| Compound | Symmetry | Case | Method | Remark | Result |
|---|---|---|---|---|---|
| AuReO4 (gold rhenium oxide) | I-4, no. 82 | - | mBEEF | - | mean electron mass 1.06 m_e |
| Sc5Nb2O12 (scandium niobium oxide) | C2/m, no. 12 | with the lattice vectors of La5Nb2O12 | r²SCAN | - | lowest optical phonon at the zone centre (negative if imaginary) -100.4 cm⁻¹ |
| HfPbO4 (hafnium lead oxide) | Cmmm, no. 65 | with the lattice vectors of HfSnO4 | DSH | - | calculated smallest direct gap 4.033 eV |
| HfSn3Zr4N2 (hafnium tin zirconium nitride) | Fmmm, no. 69 | - | r²SCAN | without LO-TO splitting | top optical phonon 566 cm-1 |
| Bi2Te2SeS | P-1, no. 2 | - | r²SCAN | doubtful: the gap is so narrow that the bands may be inverted | hole mass (harmonic mean over directions) 0.492 m_e |
| Y2FeZnC (yttrium iron zinc carbide) | P4/mmm, no. 123 | +2.4% [110] uniaxial strain | PET-OMat-S (machine-learned potential) | - | lowest optical phonon at the zone centre (negative if imaginary) 42.51 cm⁻¹ |
| PbCd2S3 (lead cadmium sulfide) | Imm2, no. 44 | +4.5% [001] uniaxial strain | AM05 | - | mean electronic relative permittivity 6.353; long-wavelength refractive index (mean over directions) 2.520 |
| CaRu2GeAs | I4mm, no. 107 | - | r²SCAN | without LO-TO splitting | top optical phonon 283 cm-1 |
| NbRuAs (niobium ruthenium arsenide) | F-43m, no. 216 | - | GGA-PBEsol | - | energy of formation -0.5 eV/atom |
| BaIn2TeSe3 | C2, no. 5 | -1% (100) biaxial strain | rev-vdW-DF2 | - | volume 33 Å³/atom |
| Cs2KAc3Te6 (cesium potassium actinium telluride) | C2/m, no. 12 | - | GGA-PBEsol | - | longitudinal speed of sound in a polycrystal 2.760 km/s; transverse speed of sound in a polycrystal 1.544 km/s; elastic Debye temperature 145.8 K |
| Mg3Hg3Se2S4 | Cm, no. 8 | - | HSE06 | - | density 5.223 g/cm³; mean distance to the nearest neighbour 2.500 Å; lattice constant a 15.29 Å; lattice constant b 4.182 Å; lattice constant c 9.919 Å; β of the conventional cell 105.5 ° |